Calculated properties

Compound  Symmetry  Case  Functional  Remark  Result
MgZnPN3  Cm  1 + 1 superlattice  HSE06+BSE  -  refractive index at 589 nm including excitonic effects 2.245
hexagonal FrZnAs  #187  -  HSE12s  -  Hill shear modulus 20.52 GPa; Young's modulus (Voigt–Reuss–Hill average) 50.49 GPa; elastic modulus C$_{11}$ 81.62 GPa; elastic modulus C$_{12}$ 24.08 GPa; elastic modulus C$_{13}$ 7.29 GPa; elastic modulus C$_{33}$ 52.05 GPa
monoclinic Mg$_2$SnGeO$_6$  #12  1/1 superlattice  MS0  doubtful  harmonic mean of the directional hole effective masses 2.153 m0
tetragonal HfTiGe$_2$O$_8$  #82  1/1 superlattice  WC  doubtful  harmonic mean of the directional hole effective masses 1.473 m0
orthorhombic La$_2$ZrTiSiGe  #17  1/1 superlattice  MACE-MPA-0 (machine-learned potential)  -  bulk modulus 56 GPa
trigonal BaSrAt$_4$  #164  1/1 superlattice  r2SCAN+D3(BJ)  -  harmonic mean of the directional hole effective masses 0.628 m0
rhombohedral Rh$_2$PtAl$_4$  #166  -  HSE06 hybrid DFT  -  E$_{form}$ -1.14 eV/atom
orthorhombic IrIn$_4$  #69  -  PET-MAD-S 1.6 (machine-learned potential)  -  bulk modulus 74 GPa
Ni2Au  P-3m1  -  SevenNet-l3i5 (machine-learned potential)  -  bulk modulus 150 GPa
rhombohedral Y$_2$CS  #160  -  evGW0@PBEsol  -  theoretical energy gap 0.83 eV
monoclinic InSH  #6  -  rev-vdW-DF2  -  theoretical energy gap 1.66 eV
PbZnSeTe  -  2D sheet, bilayer, parallel stacking, Se over Zn  PET-OMAD-S+D3(BJ) (machine-learned potential)  -  bilayer E$_{bind}$ per unit area 0.486 J m-2
Hg3S2Se  Cc  -  r2SCAN meta-GGA  -  lattice parameter along the a axis 7.373 Å; unit-cell parameter b 12.78 Å; c-axis length 7.369 Å; mass density 7.553 g/cm^3; mean nearest-neighbour (NN) spacing 2.586 Å; angle between the a and c axes of the conventional cell 109.4 degrees
tetragonal Ba$_8$PbGeP$_2$  #123  1/1 superlattice  PET-OMat-S (machine-learned potential)  -  E$_{form}$ -0.62 eV/atom
rhombohedral ScSbIn$_2$O$_6$  #146  1/1 superlattice  MACE-MPA-0 (machine-learned potential)  -  bulk modulus 119 GPa
LiCuAl2S4  I-4  -  DFT-LDA  doubtful: it includes the strain energy of another functional's geometry  E$_{form}$ -1.18 eV/atom
PtPdNiAl  Pmmm  -  r2SCAN meta-GGA  -  theoretical energy gap 0.00 eV
Nb6AlSb  Pm-3  1 + 1 superlattice  DFT (PBEsol)  -  E$_{form}$ -0.25 eV/atom
cubic AlSe  #225  -  DFT-LDA  -  theoretical energy gap 0.00 eV
SiP  -  2D sheet, bilayer, parallel stacking, P over P  DFT-LDA  -  ionization energy 5.88 eV
orthorhombic PdAg$_2$Se  #63  -  DFT-LDA  -  DOS within ~0.4 eV of E$_F$ 0.200 states/eV per atom
cubic NaSrSb  #216  -  DFT-LDA  doubtful  harmonic mean of the directional hole effective masses 3.481 m0
orthorhombic Mg$_2$Pd$_3$Au$_3$  #25  1/1 superlattice  HSE06 hybrid DFT  doubtful: it includes the strain energy of another functional's geometry  E$_{form}$ -0.56 eV/atom
WPt4  I4/m  -  DFT (PBEsol)  -  DOS within ~0.4 eV of E$_F$ 0.819 states/eV per atom
tetragonal LaCo$_2$BC  #107  -  r2SCAN meta-GGA  -  E$_{form}$ -0.34 eV/atom
tetragonal FrCsPtH$_2$  #129  4/4 superlattice  DFT (PBEsol)  -  electron effective mass 0.38 m0
rhombohedral NbS$_2$H  #160  -  r2SCAN+D3(BJ)  -  lattice parameter along the a axis 3.324 Å; c-axis length 18.78 Å; mass density 4.382 g/cm^3; mean nearest-neighbour (NN) spacing 2.218 Å; average distance from S to its 6 nearest neighbors 2.519 Å
tetragonal MnCoFe$_2$  #123  3/3 superlattice  DFT (PBEsol)  -  magnetic moment 1.88 Bohr magnetons per atom
orthorhombic FeRuP$_2$  #44  -  RPA@PBEsol  doubtful: it includes the strain energy of another functional's geometry  E$_{form}$ -0.22 eV/atom
InGaV2O8  P-1  2 + 2 superlattice  HSE06 hybrid DFT  -  theoretical energy gap 3.74 eV
hexagonal HfZrB$_4$  #191  2/2 superlattice  PET-OMat-S (machine-learned potential)  -  elastic modulus C$_{44}$ 253.3 GPa; Poisson's ratio (Hill) 0.127; polycrystalline longitudinal elastic wave velocity v$_l$ 7.960 km/s; v$_t$ (polycrystal) 5.201 km/s; Debye temperature from elastic constants 784.5 K
orthorhombic LiMgIr$_4$Sn$_4$  #25  1/1 superlattice  MN15-L  -  DOS within ~0.4 eV of E$_F$ 0.385 states/eV per atom